Formula	Space group	Theory	Modulus of elasticity in shear [GPa]	Tensile modulus [GPa]	Poisson ratio	ρ_calc [g/cc]	Inverse volume compressibility [GPa]	Universal anisotropy
WO(AsO4)	C2/c	r²SCAN+U	53.5	131	0.22	6.13	50.3	4.5
TiCuGeAs	P4/nmm	r²SCAN	70.6	178	0.26	7.09	122	0.19
Sr5Pd2Au	I4/mcm	r²SCAN	11.7	31.1	0.34	5.51	31.6	0.43
ZnScAlO4	Imma	r²SCAN	90.8	233	0.28	4.49	181	0.48
FeV(PO4)2	P1	r²SCAN+U	29.4	82.7	0.41	3.42	145	15
gamma-glycine (C2H5O2N)	-	r²SCAN+rVV10	15.0	38.9	0.30	1.67	31.2	1.3
K2PtS2	Immm	r²SCAN	21.5	54.8	0.27	4.64	37.4	1.3
Sn3PSe2	I4/mmm	r²SCAN+rVV10	25.7	67.1	0.31	6.07	56.5	2.4